Simulation summary

## a free-standing (101) film of 8 cation layers cut from polar orthorhombic (Pca21) ZrO2, polar axis c, with 3 NH3 taken up on each face per 37 Å² cell
r2SCAN+rVV10 results
remark: not checked against measurements; it may have no barrier to the lower form; only metastable
mean Bader charge of the cations in cation layer 7 from the face the polarization points toward: 2.68 e
mean Bader charge of the cations in cation layer 8 from the face the polarization points toward: 2.64 e

## a free-standing (001) film of 8 cation layers cut from monoclinic (P21/c) Hf0.5Zr0.5O2, Hf and Zr in alternate planes, bare
r2SCAN+rVV10 results
remark: not checked against measurements
average cation Bader charge in cation layer 7 (counted from the surface with the higher vacuum level): 2.66 e
average cation Bader charge in cation layer 8 (counted from the surface with the higher vacuum level): 2.59 e

## T-phase (P42/nmc) HfO2 (112) film with 8 layers of metal ions and vacuum on both sides, H2O adsorbed on both surfaces at 1 per 36 Å² each, indexed to lattice parameters 3.6, 3.6 and 5.2 Å
r2SCAN+rVV10 results
remark: not checked against measurements; it may have no barrier to the lower form; sensitive to the arrangement of H; only metastable
average cation Bader charge in cation layer 7 (counted from the surface with the higher vacuum level): 2.64 e
average cation Bader charge in cation layer 8 (counted from the surface with the higher vacuum level): 2.63 e